Simulation summary

Compound	Space group	Theory	Onset of direct absorption at 1 per μm [eV]	Calculated onset above band gap [eV]	Onset of direct absorption at 10 per μm [eV]	Direct absorption at 589 nm [per μm]	Efficiency of an ideal solar cell 0.5 μm thick by direct absorption [%]
Sc2TlF7	Cmmm	r²SCAN shifted to the HSE06 gap	6.90	0.71	7.21	0.00	0.0
Sc2O2BrCl	Pmm2	r²SCAN+rVV10 shifted to the HSE06 gap	5.15	0.28	5.28	0.00	0.0